a-InGaZnO$_{4}$ at a low density of 5.24 g/cm³, O atom (bonded to 1 In, 1 Ga and 2 Zn; 3.01 Å from the defect) at interstitial H (charge -1; as H on metal; nearest metals In at 1.9 Å, In at 2.1 Å, Ga at 3.1 Å, Ga at 3.1 Å and Zn at 3.4 Å) by DFT (r2SCAN) (remark: not checked against measurements; a learned potential made the glass; usually not the lowest form at this charge; without the cell's charged background, about 0.2 eV higher per unit of positive charge; with the core hole its sign may differ) → initial-state oxygen 1s core-electron binding energy minus its mean value in the film without defects 0.15 eV, defect-induced initial-state shift in the O 1s binding energy of the same atom -0.12 eV